First-principles data

According to optB86b-vdW, O2 Y1 (#12) has a calculated bandgap energy of 3.76 eV.

According to PET-OMat-S (machine-learned potential), Mo4 W1 (#166) has a volume of 15.9 Å³/atom.

According to LDA, GaB2 (P6/mmm) (remark: without LO-TO splitting) has a top zone-centre optical mode of 901 1/cm.

At the PBEsol level, As2 B3 Sb1 (#156) (biaxial ε_∥ = -0.75%, (10-10) plane) (remark: without LO-TO splitting) shows a top zone-centre optical mode of 705 1/cm.

According to evGW0@r2SCAN, Ca2SnGeS4 (P2/m) (on the lattice of Ca2SnGeSe4) has a calculated direct band gap of 2.139 eV.

At the PET-OMat-S (machine-learned potential) level, Au3 Sn1 Sr2 (#166) shows a volume of 24.9 Å³/atom.

According to SevenNet-0 (machine-learned potential), Al4 As1 Ga2 P5 (#156) (remark: without LO-TO splitting) has a top zone-centre optical mode of 406 1/cm.

According to PBEsol, Cd4 Se5 Zn1 (#160) has a volume of 26.9 Å³/atom.

According to HSE06, Mg2 O5 Zn3 (#119) (under 1.5 GPa pressure) has a calculated bandgap energy of 3.15 eV. Experimentally, Zn0.6Mg0.4O (alloy, wurtzite, P63mc) has an optical gap of 4.35 eV (film, 298 K, direct-gap plot, excitonic edge, barrier layer, optical transmittance).

At the rev-vdW-DF2 level, Au4 Cu1 Si1 (#65) shows a D(E) averaged from about 0.2 eV below to about 0.2 eV above E_F of 0.311 states/eV per atom.

According to r2SCAN, F6 Pb1 Ti1 (#225) has a volume of 20.2 Å³/atom.

At the PBEsol level, Ca2 Mn1 O6 Zr1 (#225) (remark: not the ground state) shows a magnetization M of 0.30 μ_B/atom.

According to PBEsol, Al1 Mo1 (#63) has a D(E) averaged from about 0.2 eV below to about 0.2 eV above E_F of 0.717 states/eV per atom, an average electron speed at the Fermi level of 3.520 10⁵ m/s, a direction-averaged Drude plasma frequency of 4.458 eV and a product of resistivity and electron mean free path, averaged over directions of 10.89 10⁻¹⁶ Ω m².

According to PET-OMat-S (machine-learned potential), As1 Ge5 Nb3 (#5) has a frequency of the lowest Γ-point optical mode (negative values denote imaginary frequencies) of 108.6 1/cm.

According to PBEsol, Hg3 Mg1 Ni1 Rh1 (#12) has a D(E) averaged from about 0.4 eV below to about 0.4 eV above E_F of 0.425 states/eV per atom, a G_VRH of 43.03 GPa, a VRH Young's modulus of 112.6 GPa, a largest normal-mode wavenumber at the simulation cell's Brillouin-zone center of 307.1 1/cm, a ΔH_mix relative to Mg4RhNi (I422) and Hg4RhNi (I422) of -44.45 meV atom⁻¹ and a ν (Hill average) of 0.308.

According to PET-OMAD-S (machine-learned potential), Hf3SnO8 (P-43m) has a polycrystalline longitudinal sound velocity of 5.071 km s⁻¹, a transverse sound velocity v_t of the polycrystalline aggregate of 1.597 km s⁻¹ and a Debye temperature (elastic) of 244.1 K.